Calculated properties

compound  case  method  remark  result
bare CoSi2(111), ending in a Si-Co-Si trilayer  N atom (in C8H21N2Si; bonded to 2 C and Si, and to Si of the surface; one of 2 alike) of reacted SiH2(NEt2)2 (split into C8H21N2Si (on Co and Si) and H (on Co)), coverage 0.91 per nm²  r²SCAN+rVV10  other products may be lower  shortest bond length N-C 1.49 Å; longest bond length N-C 1.50 Å; bond length N-Si 1.86 Å; bond length N-Si (to the surface) 2.06 Å; height above the adsorbate-free surface's top heavy atom 2.1 Å
SiGe (F-43m) with P on 6.25% of the Si sites (1.5×10²¹ cm⁻³)  ordered alloy, periodic array of neutral dopants, at the undoped r2SCAN lattice, no spin-orbit coupling  r²SCAN  not checked against measurements; the sampled k-points may miss some valleys  Fermi level above the conduction band edge 0.336 eV